{"formula": "monoclinic PdAuGa2", "sg": "P21/m", "xc": "DFT (r2SCAN)", "real dielectric function ε_1(633 nm)": -12, "imaginary relative permittivity (2nk) at 633 nm": 29}
{"formula": "cubic Ba2InZrO6", "sg": "Fm-3m", "xc": "DFT (r2SCAN)", "real dielectric function ε_1(633 nm)": 2.2, "imaginary relative permittivity (2nk) at 633 nm": 0.25}
{"formula": "tetragonal BaCu4Zn9", "sg": "I4/mcm", "xc": "DFT (r2SCAN)", "real dielectric function ε_1(633 nm)": -6.9, "imaginary relative permittivity (2nk) at 633 nm": 21}
{"formula": "orthorhombic Pt3In2Bi", "sg": "Cmcm", "xc": "DFT (r2SCAN)", "real dielectric function ε_1(633 nm)": -7.4, "imaginary relative permittivity (2nk) at 633 nm": 15}
{"formula": "tetragonal Mg5CuAu4", "sg": "P4/mmm", "xc": "DFT (r2SCAN)", "real dielectric function ε_1(633 nm)": -30, "imaginary relative permittivity (2nk) at 633 nm": 14}
{"formula": "AgS", "sg": "P63/mmc", "xc": "DFT (r2SCAN)", "real dielectric function ε_1(633 nm)": 4.3, "imaginary relative permittivity (2nk) at 633 nm": 3.5}
{"formula": "monoclinic Ni8Al2Sn", "sg": "C2/m", "xc": "DFT (r2SCAN)", "real dielectric function ε_1(633 nm)": -8.0, "imaginary relative permittivity (2nk) at 633 nm": 17}
{"formula": "rhombohedral Mo2Fe3Ge", "sg": "R-3m", "xc": "DFT (r2SCAN)", "real dielectric function ε_1(633 nm)": 1.3, "imaginary relative permittivity (2nk) at 633 nm": 27}
{"formula": "rhombohedral Ca3Pt8Bi", "sg": "R3m", "xc": "DFT (r2SCAN)", "real dielectric function ε_1(633 nm)": -0.32, "imaginary relative permittivity (2nk) at 633 nm": 22}
{"formula": "tetragonal Cr3Ru", "sg": "P4/mmm", "xc": "DFT (r2SCAN)", "real dielectric function ε_1(633 nm)": 17, "imaginary relative permittivity (2nk) at 633 nm": 35}
{"formula": "Sc2Mg2Ag2CdTl", "sg": "P-4m2", "xc": "DFT (r2SCAN)", "real dielectric function ε_1(633 nm)": -2.2, "imaginary relative permittivity (2nk) at 633 nm": 10}
{"formula": "tetragonal Nb2Ru3Ga", "sg": "P4/mmm", "xc": "DFT (r2SCAN)", "real dielectric function ε_1(633 nm)": 16, "imaginary relative permittivity (2nk) at 633 nm": 30}
{"formula": "tetragonal Ta2RuPd", "sg": "P4/mmm", "xc": "DFT (r2SCAN)", "real dielectric function ε_1(633 nm)": 0.41, "imaginary relative permittivity (2nk) at 633 nm": 28}
{"formula": "LaCoNiAs2", "sg": "P4/nmm", "xc": "DFT (r2SCAN)", "real dielectric function ε_1(633 nm)": 4.9, "imaginary relative permittivity (2nk) at 633 nm": 14}
{"formula": "rhombohedral Ca2Cu15Ag2", "sg": "R-3m", "xc": "DFT (r2SCAN)", "real dielectric function ε_1(633 nm)": -11, "imaginary relative permittivity (2nk) at 633 nm": 8.0}
{"formula": "CaY2Se3", "sg": "P-3m1", "xc": "DFT (r2SCAN)", "real dielectric function ε_1(633 nm)": -4.2, "imaginary relative permittivity (2nk) at 633 nm": 3.5}
{"formula": "orthorhombic Ca2Ru2Rh3B4", "sg": "Fmmm", "xc": "DFT (r2SCAN)", "real dielectric function ε_1(633 nm)": -0.88, "imaginary relative permittivity (2nk) at 633 nm": 15}
{"formula": "tetragonal Rb2AcTa2O7", "sg": "I4/mmm", "xc": "DFT (r2SCAN)", "real dielectric function ε_1(633 nm)": 2.2, "imaginary relative permittivity (2nk) at 633 nm": 0.24}
{"formula": "USi3", "sg": "Pm-3m", "xc": "DFT (r2SCAN)", "real dielectric function ε_1(633 nm)": -2.1, "imaginary relative permittivity (2nk) at 633 nm": 26}
{"formula": "monoclinic Y2Pd2Cu3", "sg": "C2/m", "xc": "DFT (r2SCAN)", "real dielectric function ε_1(633 nm)": -8.4, "imaginary relative permittivity (2nk) at 633 nm": 12}
{"formula": "tetragonal In3Sn", "sg": "P4/mmm", "xc": "DFT (r2SCAN)", "real dielectric function ε_1(633 nm)": -40, "imaginary relative permittivity (2nk) at 633 nm": 20}
{"formula": "orthorhombic ScHf2Pd4Si4", "sg": "Immm", "xc": "DFT (r2SCAN)", "real dielectric function ε_1(633 nm)": 6.6, "imaginary relative permittivity (2nk) at 633 nm": 19}
{"formula": "tetragonal Ru2Ir3Zn", "sg": "P4/mmm", "xc": "DFT (r2SCAN)", "real dielectric function ε_1(633 nm)": -14, "imaginary relative permittivity (2nk) at 633 nm": 33}
{"formula": "BaSrNi3", "sg": "P3m1", "xc": "r²SCAN+rVV10", "real dielectric function ε_1(633 nm)": -2.2, "imaginary relative permittivity (2nk) at 633 nm": 10}
{"formula": "orthorhombic Y2ZrRu", "sg": "Imm2", "xc": "DFT (r2SCAN)", "real dielectric function ε_1(633 nm)": 0.42, "imaginary relative permittivity (2nk) at 633 nm": 19}
{"formula": "tetragonal YMo2Ge2C", "sg": "P4/mmm", "xc": "DFT (r2SCAN)", "real dielectric function ε_1(633 nm)": 3.3, "imaginary relative permittivity (2nk) at 633 nm": 24}
{"formula": "hexagonal Mg3AuAl3Si2", "sg": "P-62m", "xc": "DFT (r2SCAN)", "real dielectric function ε_1(633 nm)": 14, "imaginary relative permittivity (2nk) at 633 nm": 41}
{"formula": "tetragonal BaAu6Al", "sg": "P4/mmm", "xc": "DFT (r2SCAN)", "real dielectric function ε_1(633 nm)": -11, "imaginary relative permittivity (2nk) at 633 nm": 10}
{"formula": "Dy4PdGa12", "sg": "Im-3m", "xc": "DFT (r2SCAN)", "real dielectric function ε_1(633 nm)": -4.3, "imaginary relative permittivity (2nk) at 633 nm": 28}
{"formula": "Sc2NiPt", "sg": "Amm2", "xc": "DFT (r2SCAN)", "real dielectric function ε_1(633 nm)": -1.9, "imaginary relative permittivity (2nk) at 633 nm": 19}
{"formula": "Y2RhPd3Ga4", "sg": "P-4m2", "xc": "DFT (r2SCAN)", "real dielectric function ε_1(633 nm)": -8.7, "imaginary relative permittivity (2nk) at 633 nm": 12}
{"formula": "orthorhombic ScZrGe2", "sg": "Amm2", "xc": "DFT (r2SCAN)", "real dielectric function ε_1(633 nm)": 6.4, "imaginary relative permittivity (2nk) at 633 nm": 18}